According to HSE06 on r2SCAN+rVV10 geometries, tetragonal (P42/nmc) HfO₂ co-doped with 6.25 at.% Sr and 6.25 at.% W (cation basis) (stress-free, one quasi-random Hf28Sr2W2O64 cell) (remark: not checked against measurements; the tetragonal cell is distorted, and is tetragonal only on average) has a highest filled level relative to the polar Pca21 phase's (aligned at the anions) of 0.11 eV and a lowest empty level relative to the polar Pca21 phase's (aligned at the anions) of 0.35 eV.

According to LAK on r2SCAN geometries, an O atom (bonded to 3 In and 1 Ga at 1.84 to 2.49 Å) in In-Ga-Zn oxide (amorphous, 3:1:1 metal atomic ratio) (defect-free, quenched sample 5) (remark: such values missed their lab check; a learned potential made the glass; the sign means little, as η is near 1) has a quadrupole coupling C_Q of ¹⁷O of 3.36 MHz.

According to r²SCAN, a Ga atom (bonded to 4 O; 3.69 Å from the defect) at interstitial H (charge -1; as H on metal; nearest metals Zn at 1.8 Å, In at 2.0 Å, Zn at 2.0 Å, Ga at 3.1 Å and Zn at 3.6 Å) in In-Ga-Zn oxide (amorphous, 1:3:2 metal atomic ratio) (remark: not checked against measurements; a learned potential made the glass; usually not the lowest form at this charge; includes a lasting rearrangement of the glass; without the cell's charged background, about 0.2 eV higher per unit of positive charge; with the core hole its sign may differ) has an initial-state Ga 1s binding-energy shift (relative to its element's mean in the defect-free film) of 0.09 eV and an initial-state Ga 1s binding-energy shift (relative to the same atom without the defect) of 0.19 eV.

According to r2SCAN with HSE06 band edges, a C dopant on an O site (C_O) in cubic CeO₂ (in the growth that favours it most, with chemical potentials relative to the elements of 0 eV for C and -3.28 eV for O) (remark: an unsure finite-size correction; not checked against measurements) has a formation energy with Fermi level at valence band top (charge +6) of -11.58 eV and a formation energy with Fermi level in mid gap of -0.69 eV.

At the HSE06 + transition-state theory with a kT/h prefactor level, a Si dangling bond with mixed back-bonding (two O, one Si) near SiO₂-covered Si(111) (1.4 Å into the amorphous SiO2 from interface 1, total charge 0, reaction: Si-H → bare Si + H in a nearby bond) (remark: one path at one site in one model; this method missed its lab check) shows a log10 of the zero-point-corrected forward rate per second (at 125 °C) of -30.1 and a log10 of the zero-point-corrected forward rate per second (at 400 °C) of -12.3.

At the r2SCAN+rVV10 level, the reaction Y-O + NH3 → Y-NH2 + H-O of one molecule with one Y-O bond in a-Y₂O₃ (at one 2.44 Å bond picked as typical, with the attacked Y bonded to 6 O, and the leaving O to 4 Y at angles of 100°, 106° and 142° to the bond) (remark: not checked against measurements; a learned potential made the glass; other bonds change too; the search is unsure in glasses with a metal; counted from a lower form of the glass) shows an energy of the molecule beside the bond before it reacts (relative to the free gas and the empty glass) of -0.04 eV.

According to HSE, the oxygen-vacancy–fluorine complex near the interface of Al₂O₃-capped GaN(0001) (1.1 Å into the amorphous Al2O3 from interface 2, the N face, (000-1), of GaN against Al2O3) (remark: one site in one model; a nearby site is lower; a lower state of another sort isn't counted; a lower structure may be missing; not checked against measurements) has a binding energy (positive if bound) relative to a free F atom (Fermi level at the VBM of GaN) of 5.66 eV.

At the RPBE//rev-vdW-DF2 level, the reaction Al(C2H5)3* → Al(C2H5)2* + C2H5* on Al/Ni-terminated NiAl(110) precovered with 0.6 iPr-amd per nm² (1.64 nm² cell, iPr-amd: N,N'-diisopropylacetamidinate) (remark: the reactant is unbound in this method, so this means little) shows an activation barrier from the adsorbed reactant of 0.34 eV.

At the r2SCAN molecular dynamics level, one impact of a neutral 25 eV Ar atom on partially F-exchanged Cl–Si(100)-(2×1), one Cl per dimer atom before 6.8 exchanges of Cl for F per nm² (incident along the normal, aimed at a point 0.1 Å from the highest Si atom, on a line that passes 0.59 Å from F 1.5 Å above the top and 0.10 Å from Si at the top, slab at 0 K, depths below the host's highest atom, negative above it) (remark: one trajectory, not a mean) shows a distance from the projectile to its nearest atom (at 63.8 fs) of 2.25 Å, a distance from the projectile to its nearest atom (at 104.9 fs) of 3.18 Å, a distance from the projectile to its nearest atom (at 146.2 fs) of 2.76 Å, a distance from the projectile to its nearest atom (at 215.2 fs) of 3.17 Å and a distance from the projectile to its nearest atom (at 248.2 fs) of 3.54 Å.

According to r2SCAN ΔSCF on HSE06 geometries, an O atom (bonded to 2 Al at 1.78 to 1.89 Å and 1 Ga at 1.90 Å; 1.4 Å into the amorphous Al2O3 from the interface) in a stack of amorphous Al₂O₃ film on amorphous InGa₃Zn₂O₈ (remark: atoms' shifts narrowly missed their lab check; one small model of the interface) has a core-level O 1s binding-energy shift (relative to the mean line inside the amorphous Al2O3) of 0.40 eV.

At the DD-PBE0 on HSE06 geometries level, the vacancy–Y complex (V_O–Y_Al) in α-Al₂O₃ (R3̄c, No. 167) (charge -1, spin 1/2, about C1 symmetry, nucleus: Al with 5 O at 1.88 to 2.07 Å, 2.87 Å from the atom with the most spin) shows a quadrupole coupling eQVzz/h of ²⁷Al of -11.7 MHz and a net spin on the atom (in its Voronoi cell) of 0.159 electrons.

At the r2SCAN+rVV10 level, the reaction O-H* + O-Ni(C5H5)* → (O)2Ni* + CpH (later ligand exchange; following O-H* + NiCp2 → O-Ni(C5H5)* + CpH; the grafted Ni is bonded to one O and one OH of the surface) on amorphous SiO₂ with 4.1 OH groups per square nanometer (1.45 nm² cell) (remark: one patch of a glass that a learned potential made) shows a H-C distance at the transition state (a bond that the reaction forms) of 1.31 Å, a O-H distance at the transition state (a bond that the reaction breaks) of 1.34 Å, a Ni-C distance at the transition state (a bond that the reaction breaks, shortest of 5) of 2.14 Å, a Ni-C distance at the transition state (a bond that the reaction breaks, longest of 5) of 2.93 Å and a lower bound on the transition state's imaginary frequency of 950 cm-1.